* SrCaFeGeO6 [#129]: PET-OMat-S (machine-learned potential) bulk modulus 133 GPa
* C3H6Cl6Si3 [#2], at 1 GPa: HSE06+D3(BJ) (remark: doubtful: the cell isn't fully relaxed) theoretical smallest direct gap 6.687 eV, hole mass (harmonic mean over directions) 2.608 m_e
* Co3PdNi4 [#12], +1% biaxial strain in the (100) plane: SevenNet-0 (machine-learned potential) energy relative to the unstrained cell 1.213 meV/atom, mean in-plane stress, positive in tension 1.640 GPa
* In5BAs6 [#6], +2% biaxial strain in the (001) plane: DFT-PBEsol volume 26.0 Å³/atom
* RhCo4Ga5 [#123], +1% uniaxial strain along [001], other dimensions held: BEEF-vdW density of states within about 0.2 eV of the Fermi level 0.514 states/eV per atom, spin polarisation near the Fermi level 33.74 %, largest spin moment on one atom 0.294 μB
* Sc2FeCo3 [#166], +1.6% biaxial strain in the (0001) plane, other dimensions held: hybrid DFT (HSE06) net magnetic moment 0.86 μB/atom
* CdSnSeTe [#186]: hybrid DFT (HSE06) theoretical band gap 0.79 eV
* PbNb6S16 [Amm2]: hybrid DFT (HSE06) density of states within about 0.4 eV of the Fermi level 0.169 states/eV per atom
* Ag5Te2Cl [#12], on the lattice of Ag5Se2Cl: hybrid DFT (HSE06) theoretical smallest direct gap 1.700 eV, hole mass (harmonic mean over directions) 0.418 m_e
* Ta3Co [#65], at 8 GPa: PBEsol+SOC theoretical band gap 0.00 eV
* SrCd5P4 [#164]: MACE-MPA-0 (machine-learned potential) (remark: without LO-TO splitting) highest zone-center phonon frequency 243 cm-1
* Ag3Ni [#123]: DFT-PBEsol formation energy 0.14 eV/atom
* In6WO12 [R-3], +0.8% biaxial strain in the (10-10) plane: DFT (r2SCAN) mean electron effective mass 0.26 m_e
* SbAs [Imm2]: r²SCAN+D3(BJ) lattice constant a 4.001 Å, lattice constant b 5.821 Å, lattice constant c 4.362 Å, density 6.430 g/cm³, mean distance to the nearest neighbour 2.685 Å; vs measured: SbAs (hexagonal, R-3m): density = 6 g/cm³ (298 K)
* Sn3Si [I-42d]: GAM volume 25.5 Å³/atom
* Bi6GeTe3Se2 [C2/m]: DFT (LDA) density of states within about 0.4 eV of the Fermi level 0.505 states/eV per atom